Computed values

HSE06 (relaxed in HSE06) gives interstitial O₂ in a-InGaZnO with In:Ga:Zn = 1:3:6 (void-adjacent site whose q = 0 configuration is triplet O₂ bound end-on to Zn, O–Zn = 2.43 Å, distal O not metal-bound) (remark: a learned potential made the glass; not checked against measurements, and a related check on crystals missed; one site in one model) a transition level below conduction band (0/-2) of 0.55 eV, a transition level below conduction band (0/-1) of 0.64 eV and a transition level below conduction band (-1/-2) of 0.47 eV.
r²SCAN+rVV10//rev-vdW-DF2 predicts that SiHOC(CF₃)(CHC(CF₃)(O))_ad → hfac_ad + SiH_ad at the rhodium (211) surface (hfac: hexafluoroacetylacetonate) (remark: the same calculation in rev-vdW-DF2 missed its lab check; a lower path, on which other bonds change too, may exist; the saddle is mainly another motion than the bond's breaking; the slab's lower magnetic state isn't used) has an activation barrier from the adsorbed reactant of 0.81 eV.
a mean-field microkinetic model on optB88-vdW//rev-vdW-DF2 (worse than guessing on published processes) predicts that thermal ALD of Al₃Ta on Al-terminated Al₃Ta(110) using Ta(CH₃)₃Cl₂, Al(CH₃)₂Cl and H₂ in sequence (doses: 10 Pa for 2 s then 100 Pa for 10 s then 100 Pa for 10 s, with 5 s purges) (remark: this model missed its lab check; growth from the precursor alone may be false; the model has no sink for the precursor's carbon, so any that stays limits growth; saturation is unsure, as dense layers rebuild the surface; no growth of Al3Ta, with solid TaC favoured; that may be false, as this functional puts deposition too far uphill; the precursor alone deposits more if its residues can form a compound) has a net Al growth per cycle (400 °C) of 0.16 atoms/nm² and a net Ta growth per cycle (400 °C) of 0.057 atoms/nm².
LDA gives polar Pca2₁ Hf₀.₇₅Zr₀.₂₅O₂ containing Sr on 3.12% of cation sites together with compensating O-site vacancies on 1.56% of O sites (no applied stress, random alloy modelled by one Hf₂₃Zr₈SrO₆₃ SQS, single-domain, axis convention: 1 the longest axis, 3 parallel to P on the fluorite-referenced branch) (remark: not checked against measurements) an elastic constant C11 of 402 GPa, an elastic constant C22 of 385 GPa, an elastic constant C33 of 376 GPa, an elastic constant C23 of 129 GPa, an elastic constant C13 of 131 GPa and an elastic constant C12 of 163 GPa.
HSE06 ΔSCF on r²SCAN geometries predicts that a Zn atom (neighbours O at 1.94, 1.95, 1.98 and 1.99 Å; nearest metal Zn at 2.81 Å) in amorphous indium gallium zinc oxide with an atomic ratio of In:Ga:Zn = 1:1:4 (defect-free, melt-quenched sample 3) (remark: not checked against measurements; a learned potential made the glass) has a core-level Zn 2p binding-energy shift (relative to its element's mean in the defect-free film) of -0.05 eV.
r²SCAN-D4//ωB97X-D3(BJ) gives the dissociative attachment process e + SO₂Cl → O + SOCl⁻ in the gas phase (remark: not checked against measurements; a ground state's spin is unsure) a thermochemical threshold energy at 0 K of 2.05 eV.
scalar-relativistic r²SCAN gives a pair of neutral Rb and Pb atoms in vacuum (spin-polarized (unrestricted), lowest state found) an expectation value of S² (2.4 Å apart) of 3.76, an expectation value of S² (2.6 Å apart) of 3.76 and an expectation value of S² (2.8 Å apart) of 3.76.
r²SCAN-D4//ωB97X-D3(BJ) gives the gas-phase reaction e + NbO(OH) → Nb(OH) + O⁺ + 2e (remark: not checked against measurements) a thermochemical threshold energy at 0 K of 21.21 eV.